## Hf3Ru2RhSn3 (space group No. 189)
DFT-r2SCAN results
calculated density: 11.99 g cm⁻³
ΔE vs. competing phases: 10 meV atom⁻¹
E_coh per atom: 5.86 eV/atom
DOS at the Fermi level: 0.26 per eV per atom

## LiTiNb2In2 (space group No. 99)
DFT-r2SCAN results
calculated density: 6.97 g cm⁻³
ΔE vs. competing phases: 20 meV atom⁻¹
E_coh per atom: 4.19 eV/atom
DOS at the Fermi level: 0.69 per eV per atom